Computed values

1. reaction of Mo(O)2(OH)(OMo(O)2(OH)) with CH3COOH in water to give Mo(O)2(OH)(OC(O)(CH3)) and Mo(O)2(OH)2, undissociated solutes at 1 mol L⁻¹ in pure water, no explicit solvent molecules: LC-ωPBE-D3(BJ)/SMD//B3LYP-D4 (remark: checked against only a few measurements) Gibbs energy of reaction at 25 °C 33.6 kJ/mol
2. CFClBrI⁺ → Cl⁺ + CFBrI in the gas phase: ωB97M-V//ωB97X-D3(BJ) (remark: not checked against measurements) dissociation energy at 0 K 6.45 eV